Calculated properties

According to PBEsol on HSE06 geometries, a substitutional Cl atom in silicon (charge 0, spin 1/2, about C1 symmetry, nucleus: Si with 3 Si at 2.31 Å, 4.35 Å from the atom with the most spin) (remark: may be spin-contaminated; rough, as it's sensitive to the k-mesh; the isotropic part lacks core polarization) has an isotropic ²⁹Si hyperfine coupling a of -2.43 MHz and an axial ²⁹Si hyperfine coupling b (A∥ = a + 2b) of 2.52 MHz.
According to HSE, a pair made of F on the C site and a C-on-Si antisite defect in 4H-silicon carbide (4H polytype, charge 0, spin 1/2, on the hexagonal site of Si and the quasi-cubic site of C, about Cs symmetry, nucleus: Si with 4 C at 1.88 to 1.91 Å, 2.8 Å from the atom with the most spin, mean of 2 alike) (remark: the isotropic part lacks core polarization) has an isotropic ²⁹Si hyperfine coupling a of -22.8 MHz and an axial ²⁹Si hyperfine coupling b (A∥ = a + 2b) of -1.91 MHz.
At the DD-PBE0 on HSE06 geometries level, Si on Hf's site next to a vacancy of O in HfSiO4 in I41/amd (charge +1, spin 1/2, about Cs symmetry, nucleus: Si with 5 O at 1.69 to 1.98 Å and 1 Si at 2.54 Å, part of the defect, 4.28 Å from the atom with the most spin) (remark: this charge is never the stable one; the isotropic part lacks core polarization) shows an isotropic ²⁹Si hyperfine coupling a of 0.04 MHz and an axial ²⁹Si hyperfine coupling b (A∥ = a + 2b) of -0.40 MHz.
At the HSE level, Fe on the Si site in zinc-blende SiGe (an ordered alloy, charge 0, spin 2, about C3v symmetry, nucleus: Si with 4 Ge at 2.39 to 2.40 Å, 7.86 Å from the atom with the most spin, mean of 6 alike) (remark: the isotropic part lacks core polarization) shows an isotropic ²⁹Si hyperfine coupling a of -1.20 MHz and an axial ²⁹Si hyperfine coupling b (A∥ = a + 2b) of -0.29 MHz.
According to r²SCAN on HSE06 geometries, a pair made of Hf on the Si site and C on the Si site in beta-silicon nitride (charge -1, spin 1/2, about Cs symmetry, nucleus: Si with 4 N at 1.69 to 1.73 Å, 2.68 Å from the atom with the most spin) (remark: the isotropic part lacks core polarization) has an isotropic ²⁹Si hyperfine coupling a of -95.6 MHz and an axial ²⁹Si hyperfine coupling b (A∥ = a + 2b) of -5.62 MHz.
According to r²SCAN on HSE06 geometries, a pair made of Hf on the Si site and F on the O site in α-quartz silica in P3$_{2}$21 (charge 0, spin 1/2, about C1 symmetry, nucleus: Si with 3 O at 1.61 to 1.62 Å, with the most spin) (remark: this charge is never the stable one; the isotropic part lacks core polarization) has an isotropic ²⁹Si hyperfine coupling a of -744 MHz and an axial ²⁹Si hyperfine coupling b (A∥ = a + 2b) of -41.9 MHz.